First-principles data

Crystal, Symmetry, System, Theory, Remark, Result
tetragonal AlFeLa2O6, I4/m, "(100) face, slab thickness = 10.8 Å", WC, not the ground state, largest spin moment on one atom 3.999 μB
tetragonal WBaO4, -, "Lu substitutional on Ba (Lu_Ba), site fraction 1/4", r²SCAN+SOC, -, "largest spin moment on one atom 0.416 μB; largest orbital moment on one atom, in size 0.011 μB"
FeF2, C2/m, "(110) surface, 9.2 Å film", WC, not the ground state, largest spin moment on one atom 3.781 μB
RuRbF6, -, "(11-20) surface slab, roughly 8 angstroms thick", r²SCAN, -, largest spin moment on one atom 1.823 μB